| crystal | space group | system | method | remark | result |
|---|---|---|---|---|---|
| reaction Zr(CH3O)(MeCp)2(CH3)* + H* → Zr(CH3O)(MeCp)2* + CH4* on Si-terminated ZrSi2(021) (axes c < a < b) | - | - | harmonic transition-state theory on rev-vdW-DF2 | this method missed its lab check on barriers; the saddle is only one stage's, and another may be higher; DFT didn't follow the whole path | log₁₀(k1/s⁻¹), forward step, per site with θ = 1 for each adsorbed reactant, T = 200 °C -3.2; log₁₀(k1/s⁻¹), forward step, per site with θ = 1 for each adsorbed reactant, T = 300 °C -0.2; log₁₀(k1/s⁻¹), forward step, per site with θ = 1 for each adsorbed reactant, T = 400 °C 1.8; log10 of the reverse rate constant in s⁻¹ at 300 °C, per site at unit coverages -5.0 |
| the reaction SiH3CH3* → CH3* + SiH3* on Ni/Si-terminated NiSi(111) precovered with 1.7 CH2CHCH2 per nm² | - | 1.16 nm² cell | optB88-vdW//rev-vdW-DF2 | the same calculation in rev-vdW-DF2 missed its lab check on clean surfaces' barriers; the clean surface was searched harder than the layer; it binds differently on the clean surface | ΔETS relative to the clean surface (gas-phase reference for both) -0.32 eV |
| w-AlN | - | S_N–Va_Al pair, charge -1, spin 1/2, about C1 symmetry, nucleus: Al with 4 N at 1.87 to 1.90 Å, 1.87 Å from the atom with the most spin | PBEsol on HSE06 geometries | the isotropic part lacks core polarization | ²⁷Al Fermi contact coupling A_iso -23.4 MHz; ²⁷Al dipolar hyperfine coupling b (A∥ = a_iso + 2b) 0.96 MHz |
| a-InGaZnO (In:Ga:Zn = 3:1:2) | - | In atom (bonded to 6 O; 3.92 Å from the defect) (the lower in coupling of 2 such) at interstitial H (charge -1; as H on metal; nearest metals Zn at 1.7 Å, In at 1.9 Å, In at 2.2 Å, In at 2.8 Å and In at 3.2 Å) | LAK on r2SCAN geometries | such values missed their lab check, which had only other elements; a learned potential made the glass; usually not the lowest form at this charge | nuclear quadrupole interaction constant C_Q(¹¹⁵In) -293 MHz |
| beta-Ga2O3 | - | Ca_Ga–Ge_Ga pair, charge +1, spin 1/2, on the Ga site with 4 O at a mean 1.84 Å and the Ga site with 6 O at a mean 2.00 Å, about C1 symmetry, nucleus: Ga with 4 O at 1.81 to 1.91 Å, 1.91 Å from the atom with the most spin | HSE06 hybrid DFT | the isotropic part lacks core polarization | A_iso(⁶⁹Ga) -73.7 MHz; Ga-69 dipolar hyperfine constant A_dip (A∥ = A_iso + 2A_dip) 1.86 MHz |
| a-InGaZnO (In:Ga:Zn = 1:1:2) | - | O atom (bonded to 3 In and 1 Zn; 2.77 Å from the defect) at an O vacancy (charge +2; the missing O was bonded to 2 In and 2 Zn; nearest metals Zn at 2.3 Å, In at 2.3 Å, In at 2.4 Å, Zn at 2.9 Å and Zn at 3.2 Å) | r2SCAN meta-GGA | not checked against measurements; a learned potential made the glass; includes a lasting rearrangement of the glass; without the cell's charged background, about 0.2 eV higher per unit of positive charge; with the core hole its sign may differ | initial-state ΔBE(O 1s) vs. the O mean in the defect-free film 0.35 eV; change in the atom's initial-state O 1s binding energy on introducing the defect 0.70 eV |
| Al3Ir | P63/mmc | free-standing 0.83 nm thick (10-10) film, 7 atomic layers, both faces Al-terminated, 300 K, current along [0001] | r2SCAN meta-GGA | not checked against measurements | ballistic conductance per unit width at E − EF = -0.2 eV 2.68 G₀/nm; ballistic conductance per unit width at E − EF = -0.1 eV 2.21 G₀/nm; ballistic conductance per unit width at E − EF = +0.1 eV 1.23 G₀/nm; ballistic conductance per unit width at E − EF = +0.2 eV 1.22 G₀/nm |
| α-Al2O3(0001), chlorinated, 5.1 terminal Cl plus 5.1 bridging OH per nm² | - | reaction O-H* + Ti(OiPr)4 → O-Ti(OiPr)3* + iPrOH (first ligand exchange), 1.37 nm² slab cell | ωB97M-V//r2SCAN+rVV10 | not checked against measurements | overall reaction energy, from separated reactants to separated products -0.58 eV; energy of the separated products relative to the separated reactants, at the best site found -0.72 eV; pre-desorption reaction energy, from separated reactants to adsorbed products -1.03 eV; desorption energy of the volatile product 0.44 eV |
| N2H4 adsorbed on bare hexagonal La2O3(0001) | - | coverage 0.83 per nm², intact | r2SCAN+rVV10 | - | closest bonding distance of adsorbate N to surface La 2.72 Å; shortest hydrogen bond donated by the adsorbate's N-H group, H···O distance 2.02 Å; largest N-H bond length change, adsorbed minus free molecule 0.006 Å; largest Δr(N–N) upon adsorption 0.001 Å |
| a-InGaZnO (In:Ga:Zn = 2:3:1) | - | O atom (bonded to 1 In and 2 Ga; 3.84 Å from the defect) at interstitial H (charge -1; as a hydroxyl; nearest metals Zn at 2.2 Å, In at 2.4 Å, In at 2.6 Å, In at 2.8 Å and Ga at 3.3 Å) | HSE06 on r2SCAN geometries | such values missed their lab check; a learned potential made the glass; metals trap two of the electrons, and in HSE06 such forms are almost never as stable as charge +1 | electric quadrupole coupling constant C_Q of the O-17 nucleus 5.62 MHz |
| Ir | Fm-3m | atomic H adsorbate on the (111)-oriented surface, surface: vicinal (332) (unreconstructed), step: B (close-packed, triangular microfacet), terrace width: 12.5 Å, coverage: 1 H/8.1 Å of step, site: mid-terrace fcc hollow, coordination: 3 Ir_terrace | DFT (PBEsol) | converged only to about 0.04 eV | ΔΦ relative to the clean surface -0.03 eV |
| cubic BN (F-43m) with Ge on 6.25% of the B sites (5.3×10²¹ cm⁻³) | - | periodic array of neutral dopants, at the undoped r2SCAN lattice, no spin-orbit coupling | TASK on r2SCAN geometries | the same calculation in HSE06 missed its lab check | theoretical bandgap shift upon doping, measured between the host-like band edges -0.365 eV |